ordered Al0.5In0.5GaO3 (R3, No. 146) / PBEsol / conduction-band effective mass: 0.24 m₀